Task: estimate the HSE06 result for Rb3Mn2SnCl9 (P-3m1).
Answer: calculated least direct gap 3.96 eV and calculated band gap with spin-orbit coupling 3.65 eV

Task: estimate the HSE06 result for Cu3PSe3S (Cm).
Answer: calculated least direct gap 1.26 eV and calculated band gap with spin-orbit coupling 1.11 eV

Q: What does HSE06 give for ZnSeO4 (zinc selenate) (Cmcm)?
A: The calculated least direct gap is 4.58 eV and the calculated band gap with spin-orbit coupling is 4.23 eV.

Q: What does r2SCAN+rVV10 give for In2HfSe3 (P21/m)?
A: The calculated least direct gap is 0.40 eV and the calculated band gap with spin-orbit coupling is 0.06 eV.

Task: estimate the HSE06 result for C12H17NO2S4 (P-1).
Answer: calculated least direct gap 4.57 eV and calculated band gap with spin-orbit coupling 4.50 eV

Q: What does HSE06 give for TlCaFeCl5 (C2/c)?
A: The calculated least direct gap is 3.74 eV and the calculated band gap with spin-orbit coupling is 3.67 eV.

Q: What does HSE06 give for CuInPoSe (I2_12_12_1)?
A: The calculated least direct gap is 0.14 eV and the calculated band gap with spin-orbit coupling is 0.00 eV.

Task: estimate the HSE06 result for CaFe2Sb2(PO4)6 (R-3).
Answer: calculated least direct gap 4.45 eV and calculated band gap with spin-orbit coupling 4.42 eV

Task: estimate the HSE06 result for K2TbErTe4 (P2/m) (remark: 4f levels left out).
Answer: calculated least direct gap 1.91 eV, calculated band gap with spin-orbit coupling 1.60 eV and calculated least direct gap with spin-orbit coupling 1.60 eV

Q: What does HSE06 give for NaUCl4 (C2/m)?
A: The calculated least direct gap is 2.22 eV.

Q: What does HSE06 give for CsBiHg2S4 (I222)?
A: The calculated least direct gap is 2.14 eV, the calculated band gap with spin-orbit coupling is 1.72 eV and the calculated least direct gap with spin-orbit coupling is 1.77 eV.

Task: estimate the HSE06 result for SrFeNpO5 (C2/c).
Answer: calculated least direct gap 2.05 eV